Calculated properties

Task: estimate the HSE result for Ag on Si's site in zinc-blende SiGe (space group F-43m) (an ordered alloy, charge 0, spin 1/2, about Cs symmetry, nucleus: Ge with 3 Si at 2.35 to 2.40 Å and 1 Ag at 2.51 Å, 4.02 Å from the atom with the most spin) (remark: not the lowest state that a search found; not HSE06's ground state; may be spin-contaminated; sensitive to the k-mesh).
Answer: net spin on the atom (in its Voronoi cell) -0.228 electrons, net s spin on the atom (in its PAW sphere) -0.017 electrons, net p spin on the atom (in its PAW sphere) -0.129 electrons and net d spin on the atom (in its PAW sphere) 0.004 electrons

Task: estimate the PBEsol on HSE06 geometries result for a silicon interstitial in 4H-silicon carbide (4H polytype, charge +1, spin 1/2, about C1 symmetry, nucleus: Si with 4 C at 1.82 to 2.03 Å and 1 Si at 2.35 Å, 3.43 Å from the atom with the most spin) (remark: this charge is never the stable one; probably depends on the cell's size; sensitive to the k-mesh).
Answer: net spin on the atom (in its Voronoi cell) 0.059 electrons

Task: estimate the r2SCAN on HSE06 geometries result for F on O's site next to Nb on Zr's site in monoclinic ZrO2 (space group P21/c) (charge +1, spin 1/2, on the O site with 3 Zr at a mean 2.09 Å, about C1 symmetry, nucleus: F with 2 Zr at 2.15 to 2.28 Å and 1 Nb at 2.23 Å, part of the defect, 2.23 Å from the atom with the most spin).
Answer: net spin on the atom (in its Voronoi cell) 0.034 electrons

Q: What does HSE give for an indium–platinum defect pair (In(Si)–Pt(Si)) in silicon (charge 0, spin 1/2, about Cs symmetry, nucleus: In with 3 Si at 2.54 to 2.55 Å and 1 Pt at 2.63 Å, part of the defect, 3.95 Å from the atom with the most spin)?
A: The net spin on the atom (in its Voronoi cell) is 0.011 electrons, the net s spin on the atom (in its PAW sphere) is -0.003 electrons, the net p spin on the atom (in its PAW sphere) is 0.007 electrons and the net d spin on the atom (in its PAW sphere) is 0.013 electrons.